At the r²SCAN+rVV10//rev-vdW-DF2 level, the reaction Hf(N(CH3)2)(NH3)(Cp)* → Hf(N(CH3)2)(Cp)* + NH3* on Hf/N-terminated HfN(100) (remark: the same calculation in rev-vdW-DF2 missed its lab check) shows an activation barrier from the adsorbed reactant of 0.33 eV.
According to r2SCAN, a Ga atom (bonded to 4 O; 3.38 Å from the defect) at an O vacancy holding one H (charge +1; as H on metal; the missing O was bonded to 2 In and 1 Ga; nearest metals In at 1.9 Å, In at 2.1 Å, Ga at 2.7 Å, Ga at 3.1 Å and Ga at 3.4 Å) in amorphous In-Ga-Zn-O (In:Ga:Zn = 3:2:1) (remark: such values missed their lab check; a learned potential made the glass; the sign means little, as η is near 1) has a quadrupole coupling C_Q of ⁷¹Ga of 19.7 MHz and a field-gradient asymmetry η of 0.93.
At the rev-vdW-DF2 level, MoH2(EtCp)2 adsorbed on Mo(110) precovered with 9.1 NH per nm² (in-plane cell area 1.75 nm²) (remark: this method missed its lab check on clean surfaces; the layer rearranges into a higher form than its reference, and a lower one may exist; an adsorbate's ring lies on the surface, and has nearly left its metal; the layer has a lower arrangement that the search missed) shows an adsorption energy (negative if bound) of -2.41 eV.
At the DD-RSH-CAM level, an interstitial Ru atom (Ru_i) in bixbyite Dy2O3 (remark: a lower state may be missing; less sure for a partly filled d or f shell; the host's gap may be too wide; this method missed its lab check) shows a transition level above valence band (+4/+3) of 1.34 eV, a transition level below conduction band (+4/+3) of 5.39 eV, a transition level above valence band (+3/+2) of 2.32 eV, a transition level below conduction band (+3/+2) of 4.41 eV, a transition level above valence band (+2/+1) of 4.49 eV and a transition level below conduction band (+2/+1) of 2.24 eV.
At the rev-vdW-DF2//r²SCAN+rVV10 level, the reaction O-H* + SiH(NMe2)3 → O-SiH(NMe2)2* + HNMe2 (first ligand exchange) on hydroxylated anatase TiO2(001) with 4.7 terminal OH/nm² (A = 1.28 nm² per surface cell) (remark: r2SCAN+rVV10 missed its lab check on barriers; a barrierless path may exist; a higher saddle may lie on the way; a lower path may exist; the saddle covers only a later part of the step; the saddle covers only part of the step) shows a reverse barrier (from the adsorbed products) of 0.40 eV.
At the r²SCAN+rVV10 on rev-vdW-DF2 geometries level, an ordered monolayer of the carboxylic acid C7H5F9O2 (R-COOH → RCOO* + ½ H2, R = 1H,1H,2H,2H-perfluorohexyl) on clean RuAl(110) surface (2.28 molecules/nm², 2 per cell) (remark: not checked against measurements; r2SCAN+rVV10's magnetism here may be an artefact) shows a reaction energy per molecule (from the uncoated surface and the gas, negative if favourable) of -1.83 eV and a work function of the uncoated surface of 4.82 eV.
According to r²SCAN+rVV10, the band of the Si-N stretch of NH2 bonded to Si (mixed with the motion of the slab's own bonds; 5 modes per cell) at the reacting site before the step Mo(CO)6 → Mo(CO)5* + CO on β-Si3N4(0001) with 6.0 NH2 and 6.0 NH per nm² (1.5 nm² cell) (remark: such values missed their lab check in r2SCAN+rVV10) has a harmonic wavenumber (intensity-weighted mean) of 835 cm-1 and a harmonic wavenumber with D in place of H of 793 cm-1.
According to r²SCAN-D4//ωB97X-D3(BJ), an intermediate of the gas-phase ligand exchange Ta(CH3)2Cl3 + Al(CH3)3 → Ta(CH3)3Cl2 + Al(CH3)2Cl (singlet, with both the old and the new bonds) (remark: not checked against measurements) has an enthalpy at 298 K relative to the separated reactants of -32.2 kJ/mol.
At the optB88-vdW//rev-vdW-DF2 level, the reaction CO* → C* + O* on Al-terminated γ-TiAl(110) precovered with 13.9 N per nm² (1.37 nm² cell) (remark: not checked against measurements; the surface itself rearranges; the layer rearranges into a higher form than its reference, and a lower one may exist; the layer rearranges into a lower form than its reference; an adsorbed state may be short-lived; the layer has a lower arrangement that the search missed; may include a further rebuilding of the surface) shows a reaction energy (each species adsorbed separately) of -2.31 eV.
At the r2SCAN level, an extra Ge atom in amorphous Si4O5N2 (charge 0, mean over cells) (remark: a learned potential made the glass) shows a Bader charge of Ge (at the transition state of migration) of 0.40 e, a net spin moment (at the transition state of migration) of 0.0 μB, a distance from Ge to its nearest atom (at the transition state of migration) of 2.13 Å and a strain energy of the glass (at the transition state of migration) of 2.08 eV.
According to r²SCAN molecular dynamics, the recoil ejection of F from the surface of OH-terminated a-InGaZnO4, reconstructed, then dosed with HF at 0.9 nm⁻² (T = 0 K, cell area A = 1.16 nm², outward recoil ⊥ surface, F bound to 1 surface Ga, height −0.22 Å relative to the topmost atom) (remark: not checked against measurements; the fragment may still share charge with the slab where its flight was stopped; a learned potential made the glass; from the kinematics of one elastic head-on hit from behind, so not a sputtering threshold) has a minimum He ion energy to give the threshold recoil of 9.91 eV, a minimum Ne ion energy to give the threshold recoil of 5.70 eV, a minimum Ar ion energy to give the threshold recoil of 6.52 eV, a minimum Kr ion energy to give the threshold recoil of 9.46 eV, a minimum Xe ion energy to give the threshold recoil of 12.9 eV and a minimum electron energy to give the threshold recoil of 47.2 keV.
According to r2SCAN, an O atom (bonded to 4 Zn; 3.72 Å from the defect) at an O vacancy (charge +2; the missing O was bonded to 1 Ga and 3 Zn; nearest metals Zn at 1.8 Å, Zn at 2.1 Å, Zn at 2.3 Å, Ga at 2.5 Å and Zn at 3.2 Å) in amorphous oxide of Ga and Zn in the atomic ratio 1:5 (remark: not checked against measurements; a learned potential made the glass; without the cell's charged background, about 0.2 eV higher per unit of positive charge; with the core hole its sign may differ) has an initial-state O 1s binding-energy shift (relative to its element's mean in the defect-free film) of -0.29 eV and an initial-state O 1s binding-energy shift (relative to the same atom without the defect) of -0.05 eV.